Simulation summary

hybrid DFT (HSE06) run on Hf2CoN2 (space group Fmmm) finished: largest atomic spin magnetic moment = 1.227 Bohr magnetons
HISS run on Fe2CrO5 (space group C2/c) (remark: doubtful: the cells may be in different spin or electronic states, so their differences needn't come from the stated change) finished: largest atomic spin magnetic moment = 2.488 Bohr magnetons
DFT-LDA run on MnFe2Al (space group I4/mmm) finished: largest atomic spin magnetic moment = 2.013 Bohr magnetons
DFT (PBEsol) run on BaCaSrFeO6 (space group I-4) finished: largest atomic spin magnetic moment = 2.251 Bohr magnetons
PBEsol+SOC run on GdZnPO (space group R-3m), (11-20) surface, 3.9 Å film finished: largest atomic spin magnetic moment = 6.724 Bohr magnetons, magnitude of the largest atomic orbital magnetic moment = 0.029 Bohr magnetons
r²SCAN+rVV10 run on ZnBi2MnO6 (space group R3) finished: largest atomic spin magnetic moment = 2.608 Bohr magnetons
rMS-RPBEl run on CsVMo2O8 (space group P-3) finished: largest atomic spin magnetic moment = 1.699 Bohr magnetons
hybrid DFT (HSE06) run on MnV2WO8 (space group Cmmm) finished: largest atomic spin magnetic moment = 4.356 Bohr magnetons
DFT (PBEsol) run on Tl2MnCl2Br4(101) (space group I4/mmm), 11.4 Å thick film finished: largest atomic spin magnetic moment = 2.789 Bohr magnetons
hybrid DFT (HSE06) run on Sr2SnO4 (space group P4_2/ncm), Rh on the Sr site (Rh_Sr), 1 out of 8 (remark: doubtful: differences from other cells or methods may come from unequal k-meshes, smearings or other settings) finished: largest atomic spin magnetic moment = 0.677 Bohr magnetons
BEEF-vdW run on GdVO4 (space group I41/a), (001) surface, 11.3 Å film finished: largest atomic spin magnetic moment = 6.760 Bohr magnetons
r²SCAN+D3(BJ) run on AgCN4H4 (space group P-1), neutral native H interstitial (H_i), 40 atoms/cell (remark: doubtful: differences from other cells or methods may come from unequal k-meshes, smearings or other settings) finished: largest atomic spin magnetic moment = 0.224 Bohr magnetons
DFT (r2SCAN) run on K2VBr6 (space group C2/m) finished: largest atomic spin magnetic moment = 1.086 Bohr magnetons
r²SCAN+rVV10 run on Mn2NiO8 (space group P-3), 2D sheet, 1-layer finished: largest atomic spin magnetic moment = 1.491 Bohr magnetons
HSE12s run on CoCrO4(110) (space group Cmcm), 4.5 Å thick film finished: largest atomic spin magnetic moment = 2.744 Bohr magnetons
HISS run on MnFe2Ni2(0001) (space group R-3m), 12.0 Å thick film finished: largest atomic spin magnetic moment = 4.105 Bohr magnetons
optB88-vdW run on Ba3SrFe2O9 (space group P-3m1) (remark: not the ground state) finished: largest atomic spin magnetic moment = 2.248 Bohr magnetons
DFT (PBEsol) run on KNdW2O8 (space group C2/m) finished: largest atomic spin magnetic moment = 2.885 Bohr magnetons
DFT (PBEsol) run on Ga4Al2N5P (space group Cm), neutral missing Ga atom (v_Ga) (site 1 of 4), 36 atoms/cell finished: largest atomic spin magnetic moment = 0.264 Bohr magnetons
PBEsol+U run on CdCrF6 (space group R-3) finished: largest atomic spin magnetic moment = 2.031 Bohr magnetons
HSEsol run on Co3PtNi2(11-20) (space group P3m1), 5.1 Å thick film finished: largest atomic spin magnetic moment = 2.333 Bohr magnetons
DFT (r2SCAN) run on BaNbRhO6(11-20) (space group P312), 5.3 Å thick film finished: largest atomic spin magnetic moment = 0.000 Bohr magnetons
DFT-LDA run on Zn17AgSe18 (space group R3m) (remark: doubtful) finished: largest atomic spin magnetic moment = 0.000 Bohr magnetons
DFT (r2SCAN) run on MnGa2S2Se2 (space group P1) finished: largest atomic spin magnetic moment = 4.364 Bohr magnetons
HISS run on V4PS8 (space group F-43m) finished: largest atomic spin magnetic moment = 1.830 Bohr magnetons
hybrid DFT (HSE06) run on Mg2MnI4Br2 (space group C2/m) finished: largest atomic spin magnetic moment = 4.545 Bohr magnetons
hybrid DFT (HSE06) run on wolframite-type FeMoO4 finished: largest atomic spin magnetic moment = 4.050 Bohr magnetons
DFT (PBEsol) run on Na2AuCoO4(010) (space group Amm2), 5.4 Å thick film (remark: not the ground state) finished: largest atomic spin magnetic moment = 1.531 Bohr magnetons
DFT (r2SCAN) run on Gd2Si2O7 (space group P21/c) finished: largest atomic spin magnetic moment = 6.921 Bohr magnetons
hybrid DFT (HSE06) run on Cs2MnBr6, (111) film, about 12 Å thick (on the ordered crystal's own axes), with K for the outermost Cs finished: largest atomic spin magnetic moment = 3.480 Bohr magnetons
DFT (PBEsol) run on KHoS2 (space group R-3m) (remark: not the ground state) finished: largest atomic spin magnetic moment = 3.821 Bohr magnetons
WC run on FeAsTe (space group P21/c), (110) surface, 8.2 Å film finished: largest atomic spin magnetic moment = 2.882 Bohr magnetons